We ran HSE06 on K2Cd4MnO4(ClO4)(OH)8 (P1) and found that its calculated least direct gap is 1.77 eV and its calculated band gap with spin-orbit coupling is 1.76 eV.
We ran r2SCAN on LiLa7Fe6C14 (Amm2) and found that its volume is 14.4 Å³ per atom.
When CaLaCo2Ru2 (Imm2) is calculated with PBEsol, the net moment is 0.00 μB per atom.
We ran r2SCAN on WC-type vanadium(III) nitride (P-6m2) and found that its net moment is 0.00 μB per atom.
We ran r2SCAN on Zn2Al2O5 (Pmc21) and found that its volume is 9.8 Å³ per atom.
We ran r2SCAN on CuSc3O5 (P-6m2) and found that its calculated band gap is 1.93 eV.
When Sc3MoN5 (C2/m) is calculated with r2SCAN, the largest atomic moment is 0.27 μB, the magnetisation is 0.00 T, the size of the spin polarisation at Fermi level is 0.00 % and the lead of parallel spins over the best other order is -5 meV per magnetic atom.
When MgScZrN3 (Cmcm) is calculated with HSE06, the calculated band gap is 1.27 eV.